Compound, Space group, Method, Result
Ra3Ti2O7, I4/mmm, DFT-HSE06, computed bandgap energy 3.25 eV
Pt6Zn5Al, Immm, DFT-r2SCAN, resistivity–mean free path product along the worst axis 18.0 ×10⁻¹⁶ Ω m²
CaCoNiAs2, I-4m2, DFT-r2SCAN, real permittivity ε′ at 633 nm -3.0; imaginary part of the dielectric function at 633 nm 14
ZrSnSeS3, Pmn21, r2SCAN+rVV10, average Bader charge of Zr 2.20 e; average Bader charge of Sn 1.58 e; average Bader charge of Se -0.74 e; average Bader charge of S -1.01 e
Y3GeS2, P-3m1, DFT-r2SCAN, real permittivity ε′ at 633 nm 3.1; imaginary part of the dielectric function at 633 nm 9.7
Ni5Al, Cmmm, DFT-r2SCAN, stiffness coefficient c11 283 GPa; stiffness coefficient c12 168 GPa; stiffness coefficient c13 165 GPa; stiffness coefficient c22 282 GPa; stiffness coefficient c23 170 GPa; stiffness coefficient c33 277 GPa
Ti3MoGa4, Pmn21, DFT-r2SCAN, ε2 at 0.5 eV excluding the intraband (Drude) term 79; ε2 at 0.75 eV excluding the intraband (Drude) term 47; ε2 at 1 eV excluding the intraband (Drude) term 37; ε2 at 1.25 eV excluding the intraband (Drude) term 27; ε2 at 1.5 eV excluding the intraband (Drude) term 24; ε2 at 2 eV excluding the intraband (Drude) term 22
AgHgSe, C2/m, r2SCAN+rVV10, avg. Bader vol. (Ag) 21.2 Å³; avg. Bader vol. (Hg) 26.3 Å³; avg. Bader vol. (Se) 26.1 Å³